First-principles data

- gaseous Zn(NCO)⁻, singlet, anion of: (isocyanato)zinc: ωB97X-D3(BJ) q_Hirshfeld(Zn) -0.28 e, Hirshfeld charge on the isocyanato ligand -0.72 e
- gaseous Ga(OAc), name: (acetato)gallium: r²SCAN-D4//ωB97X-D3(BJ) (remark: not checked against measurements; more diffuse functions might bind the anion more; the ion is at best metastable) EA_adiab 0.15 eV, first VDE of the corresponding monoanion 0.35 eV
- melt-quenched amorphous InGaZnO4 (quench rate 270 K/ps), Ga atom (bonded to 4 O; 2.98 Å from the defect) at interstitial H (charge +1; as a hydroxyl; nearest metals In at 2.5 Å, Zn at 2.5 Å, Zn at 2.7 Å, Zn at 2.7 Å and In at 2.7 Å): HSE06 on r²SCAN geometries (remark: such values missed their lab check; a learned potential made the glass) ⁷¹Ga C_Q 20.9 MHz
- neutral Si–O bond hydrolysis in Si(OSiH3)3–OH (SiO2 cluster model) in water, 3 further explicit waters, in pure water, associative path: LC-ωPBE-D3(BJ)/SMD//B3LYP-D4 (remark: this method missed its lab check; in ωB97M-V/SMD it lies below a neighboring minimum, so is no barrier from that side) Gibbs free energy change at 25 °C from the separated reactants to transition state 1 (Si-O bond-forming step) 61.1 kJ/mol, relative Gibbs energy of TS2 (hydrogen transfer, 25 °C, separated reactants as zero) 75.2 kJ/mol, TS3 free energy referenced to the free reactants (H transfer, 25 °C) 73.6 kJ/mol, relative Gibbs energy of TS4 (Si-O bond breaking, 25 °C, separated reactants set to zero) 52.2 kJ/mol
- Os2Hf [P63/mmc], r2SCAN structure: LAK + Boltzmann transport with a constant mean free path (remark: not checked against measurements) three-axis average of the transverse orbital MR at a field-mean free path product of 100 T nm 2.3 %, three-axis average of the transverse orbital MR at a field-mean free path product of 1000 T nm 67 %, longitudinal orbital MR (three-axis average, field × mean free path = 100 T nm) 1.1 %, longitudinal orbital MR (three-axis average, field × mean free path = 1000 T nm) 25 %
- AlHCl2(a) → AlCl2(a) + H(a) on CoAl(110)-Al/Co: harmonic transition-state theory on RPBE//rev-vdW-DF2 base-10 logarithm of the per-site reverse rate constant in s⁻¹ at 300 °C and unit coverages 12.1, log10 of the reaction probability per gas-surface collision at 300 °C 0.0
- β-Si3N4 [P63/m], hydrogen–hydrogen defect pair (H_i–H_i), in its lowest form at each charge: r2SCAN (remark: not checked against measurements) relaxation volume ΔV_rel of the 0 charge state 1.2 Å^3, slope of the defect formation energy versus biaxial strain in the (001) plane (tensile positive) for charge state 0 -63 meV/%, strain coefficient of the formation energy for uniaxial stress along [100], tension positive, charge state q = 0 -18 meV/%
- adsorbate-free Cu(111), Mg atom (bonded to 4 C, and to 4 Cu of the surface) of intact adsorbed MgCp2, coverage 1.14 per nm²: r²SCAN ΔSCF on r²SCAN+rVV10 geometries (remark: its lab check passed, but had no case like this; partly dissociated, with a bond stretched by over 18%; its calibration, in a metal, may not carry over; at best metastable, as a reacted form is lower) Mg 2p3/2 XPS peak position on a Fermi-referenced binding-energy scale calibrated with one measured line 50.02 eV
- solid Rh(C5H7O3)3 (C5H7O3 has SMILES COC(=O)C=C(C)[O-]), molecular crystal, space group P-1, 2 formula units per primitive cell, hypothetical packing copied from the Al analogue: r²SCAN+rVV10//rev-vdW-DF2 (remark: the same calculation in rev-vdW-DF2 missed its lab check on differences between like compounds) energy of sublimation in the static-lattice approximation 148.4 kJ/mol, Δ_subH at 298 K (approximated by static Δ_subE − 2RT) 143.4 kJ/mol
- clean m-HfO2(-111), etch step Cl2(g) → Cl (on 1 Hf and 1 O) + Cl (on 1 Hf) (Cl2 breaking its Cl-Cl bond), 1.31 nm² cell: rev-vdW-DF2//r²SCAN+rVV10 (remark: not checked against measurements; a higher saddle may lie on the way; the saddle covers only a later part of the step) activation energy from the adsorbed state 0.32 eV, transition state energy with respect to the separated reactants -0.34 eV
- freestanding (101)-oriented tetragonal ZrO2 (P42/nmc) thin film with a thickness of 5 cation layers, indexed on a 3.6 × 3.6 × 5.2 Å cell, with 2 H2O taken up on each face per 45 Å² cell: LDA on r²SCAN+rVV10 geometries (remark: not checked against measurements; sensitive to the arrangement of H) magnitude of the vacuum-level step across the film 0.00 eV
- the reaction SiH3Cl* → SiH2Cl* + H* on Co/Si-terminated CoSi(100): harmonic transition-state theory on RPBE//rev-vdW-DF2 (remark: it probably has a faster way to split) log10(k_f/s⁻¹) at 200 °C 10.2, log10(k_f/s⁻¹) at 300 °C 10.8, log10(k_f/s⁻¹) at 400 °C 11.2, base-10 logarithm of the per-site reverse rate constant in s⁻¹ at 300 °C and unit coverages 10.0, log10 of the reaction probability per gas-surface collision at 300 °C -0.2
- amorphous In-Ga-Zn oxide (In:Ga:Zn = 4:2:3), In atom (bonded to 6 O at 2.05 to 2.33 Å), defect-free, quenched sample 2: LAK on r²SCAN geometries (remark: such values missed their lab check, which had only other elements; a learned potential made the glass) ¹¹⁵In quadrupole coupling C_Q (eQV_zz/h) -230 MHz
- Si(001)–SiO2 interface model 2, O atom (bonded to 2 Si at 1.62 to 1.64 Å with an angle of 142°; 3.5 Å from the defect's centre; 1.4 Å into the amorphous SiO2 from the interface) at a Si dangling bond (backed by three Si, a model of the Pb1 centre) (charge +1; 1.4 Å into the Si from the interface) in a stack: r²SCAN ΔSCF on HSE06 geometries (remark: atoms' shifts narrowly missed their lab check; one small model of the interface) O 1s core-level shift relative to the same atom in the defect-free structure 0.39 eV
- amorphous In-Ga-O with In:Ga = 1:2, 108 O atoms, defect-free, quenched sample 2: r2SCAN (remark: such values missed their lab check; a learned potential made the glass) ¹⁷O C_Q magnitude averaged over all sites 4.48 MHz, average absolute ¹⁷O NQCC (C_Q) across the 82 sites bonded to 3 metal cations 5.09 MHz, average absolute ¹⁷O NQCC (C_Q) across the 24 sites bonded to 4 metal cations 2.33 MHz
- slab model of the orthorhombic Pca21 Hf0.5Zr0.5O2 (111) surface (free-standing, 2 cation layers), polar axis c, Hf and Zr in alternate planes, with 4 H2O taken up on each face per 45 Å² cell: HSE06 on r²SCAN+rVV10 geometries (remark: the same calculation in r2SCAN+rVV10 missed its lab check; includes the effect of the field from its faces' net charge) ΔE_ads per H2O vs. the bare slab (exothermic if negative) -0.974 eV
- dried amorphous SiO2, with strained, exposed Si and 1.4 free OH per nm², reaction Ge2H6 → Ge2H5* + H* (with the H going to the surface's O, opening one of the surface's Si-O bonds), 1.45 nm² cell, gas at 10 Pa: transition-state theory on rev-vdW-DF2//r²SCAN+rVV10 (remark: this method missed its lab check on sticking probabilities; one patch of a glass that a learned potential made; the slab has a lower form) Arrhenius activation energy for reaction from the adsorbed state (250 °C) 1.18 eV, log10 of the rate constant from the adsorbed state in s⁻¹ at 250 °C 1.4, log10 of the backward rate constant (s⁻¹) at 250 °C -4.6, log10 of the reaction probability per surface collision at 250 °C -11.1
- gas-phase dissociation c-Si6H12⁺ → H11Si6⁺ (SMILES [SiH]1[SiH2][SiH2][SiH2][SiH2][SiH2]1) + H, parent molecule: cyclohexasilane: ωB97M-V//ωB97X-D3(BJ) (remark: not checked against measurements) fragmentation energy at 0 K 1.30 eV
- a-SiN:H with 20 at.% H (Si44N62H26 model), reaction Si-N + H2S → Si-SH + H-N of one molecule with one Si-N bond, at one 1.75 Å bond picked as typical, with the attacked Si bonded to 4 N, and the leaving N to 3 Si at angles of 112° and 124° to the bond: PBE0-D3(BJ) on r²SCAN+rVV10 geometries (remark: the glass is a bond-switching model; the attacked bond doesn't fully break) calculated Γ-point band gap of the cell at the transition state 4.78 eV, calculated supercell band gap at Γ in the product state 4.48 eV
- 5-layer stack of WSe2 in AbA CaC AbA BaB AcA stacking, sites lettered from the bottom, anions in capitals: rev-vdW-DF2 with spin-orbit coupling (remark: not checked against measurements) vacuum-aligned VBM at K (upper-side vacuum) -5.085 eV, fraction of the VBM state localized on layer 1 from the bottom 0.00 %, fraction of the VBM state localized on layer 2 from the bottom 0.00 %, fraction of the VBM state localized on layer 3 from the bottom 0.00 %, fraction of the VBM state localized on layer 4 from the bottom 1 %, fraction of the VBM state localized on layer 5 from the bottom 99 %
- gaseous SbF5, name: antimony pentafluoride: r²SCAN-D4//ωB97X-D3(BJ) (remark: not checked against measurements) ionisation energy (vertical) 14.06 eV, adiabatic ionization potential 13.84 eV, vertical first electron affinity 1.67 eV, EA_adiab 3.28 eV, first VDE of the corresponding monoanion 4.50 eV
- hydrogen-covered (100) face of Si0.5Ge0.5 (2×1 phase, one H bound to each dimer atom), band of the Hf-Si stretch of Si bonded to three Ge and Hf (mixed with the motion of the slab's own bonds; Hf-Cl stretch of Cl bonded to Hf; one mode per cell) at the reacting site after the step Si-H* + HfCl4 → Si-HfCl3* + HCl, 1.2 nm² cell: PBEsol (remark: not checked against measurements; one random arrangement of the alloy; the product may have lower forms; less sure, as it couples to atoms that were held; rough, from few k-points) in-plane infrared intensity I_x + I_y per cell 24 km/mol
- PtSi [Pnma], (1 1 1) face, outer planes as cut: Si/Pt/Pt/Si at depths of 0.0/0.8/1.1/1.9 Å, axes: 5.7 × 3.6 × 6.0 Å: r²SCAN+rVV10//rev-vdW-DF2 (remark: not checked against measurements; the surface reconstructs far from this termination) surface energy per unit area 1.74 J/m^2
- AlClI(a) → AlCl(a) + I(a) on NiAl(110)-Al/Ni: optB88-vdW//rev-vdW-DF2 (remark: this method puts whole depositions too far uphill) reaction energy E_rxn, non-interacting separate adsorbates -0.06 eV